Calculated properties

[DD-RSH-CAM] alpha-bismuth selenide, substitutional Ge impurity at the Se site, Wyckoff position 6c, coordinated by 3 Bi at an average distance of 2.85 Å (remark: this charge state isn't settled): distance from the Ge atom to its nearest neighbour, Se (charge +4) = 2.45 Å, displacement of the Ge atom from the lattice site (charge +4) = 2.05 Å, distance from the Ge atom to its nearest neighbour, Se (charge +3) = 2.53 Å, displacement of the Ge atom from the lattice site (charge +3) = 1.51 Å, distance from the Ge atom to its nearest neighbour, Se (charge 0) = 2.55 Å, displacement of the Ge atom from the lattice site (charge 0) = 0.52 Å